Computed values

Formula & Symmetry & System & Theory & Remark & Result \\
\hline
LiMnF$_{4}$ & Pbcn, No. 60 & - & r2SCAN meta-GGA & - & magnetic moment 0.7 μB per atom \\
AgAl$_{5}$S$_{8}$ & F$\bar{4}$3m, No. 216 & - & PET-OMat-S+D3(BJ) (machine-learned potential) & - & lowest optical phonon at the zone centre (negative if imaginary) 58.69 cm⁻¹ \\
Li2SrGa2 & I4/mmm & - & GGA-PBE & - & density of states within about 0.2 eV of the Fermi level 0.310 states/eV per atom; shear modulus (Hill average) 17.20 GPa; Young's modulus (Hill average) 43.31 GPa; elastic constant C11 77.66 GPa; elastic constant C12 -8.46 GPa; elastic constant C13 18.29 GPa \\
ReTe$_{2}$ & - & 2D slab & DFT-LDA & - & density of states within about 0.2 eV of the Fermi level 0.793 states/eV per atom \\
Fe$_{3}$Rh & Fm$\bar{3}$m, No. 225 & - & MACE-MPA-0 (machine-learned potential) & - & volume 13 Å³ per atom \\
Co$_{4}$AlSi & P$\bar{6}$m2, No. 187 & - & DFT-LDA & - & density of states within about 0.2 eV of the Fermi level 1.556 states/eV per atom; spin polarisation near the Fermi level -35.12 %; largest spin moment on one atom 0.494 μB \\
CoNi$_{3}$ & R$\bar{3}$m, No. 166 & -1.5% biaxial strain in the (0001) plane & PET-OMat-S (machine-learned potential) & - & volume 11 Å³ per atom \\
TiO$_{2}$ & P6$_{4}$22, No. 181 & -3% biaxial strain in the (0001) plane & GGA-PBEsol & - & strain normal to the (0001) plane 3.869 % \\
Cu$_{2}$CdSnO$_{4}$ & P312, No. 149 & +3% biaxial strain in the (10-10) plane & DFT-LDA & - & density of states within about 0.4 eV of the Fermi level 0.199 states/eV per atom \\
FeCoNi & I4mm, No. 107 & - & GGA-PBEsol & - & volume 11 Å³ per atom \\
Co2AlNi & P-6m2 & - & GGA-PBEsol & - & magnetic moment 0.8 μB per atom \\
AgCuBr$_{2}$ & P$\bar{4}$m2, No. 115 & - & LDA+U & - & calculated band gap 1.0 eV \\
BaSrTi$_{2}$O$_{6}$ & R3m, No. 160 & - & PBEsol+U & - & electron effective mass 0.83 electron masses \\
SbAgSn$_{2}$Al$_{2}$ & P$\bar{6}$m2, No. 187 & - & GGA-PBE & - & formation energy 0.2 eV per atom \\
TiAs & P6$_{3}$/mmc, No. 194 & - & SCAN & doubtful: it includes the strain energy of another functional's geometry & formation energy -1.0 eV per atom \\
HfPdNi & Pnma & at 10 GPa & GGA-PBE & - & lattice constant a 6.310 Å; lattice constant b 3.562 Å; lattice constant c 8.007 Å; density 12.68 g/cm³; mean distance to the nearest neighbour 2.519 Å; mean distance from the Ni site to its 9 nearest neighbours 2.600 Å \\